DFT results

[PET-OMat-S (machine-learned potential)] ScPdNi4 (space group F-43m, #216): G_H = 76.82 GPa, VRH Young's modulus = 198.4 GPa, C11 = 249.4 GPa, C12 = 113.2 GPa, C44 = 83.23 GPa, ν_H = 0.291
[PET-OMAD-S+D3(BJ) (machine-learned potential)] ScSbSe3 (space group R3m, #160): G_H = 25.85 GPa, VRH Young's modulus = 64.55 GPa, C11 = 73.36 GPa, C12 = 20.01 GPa, C13 = 30.06 GPa, C33 = 79.78 GPa
[PET-MAD-S 1.6+D3(BJ) (machine-learned potential)] Cs3H2F (space group Immm, #71): G_H = 8.14 GPa, VRH Young's modulus = 20.30 GPa, ν_H = 0.246, v_L (polycrystal) = 2.472 km s⁻¹, polycrystalline transverse sound velocity = 1.434 km s⁻¹, elastic-constant Debye temperature T_D = 153.6 K
[PET-OMAD-S (machine-learned potential)] Li2CaZrAs4 (space group P4mm): G_H = 33.74 GPa, VRH Young's modulus = 86.21 GPa, C11 = 106.2 GPa, C12 = 83.01 GPa, C13 = 32.10 GPa, C33 = 91.86 GPa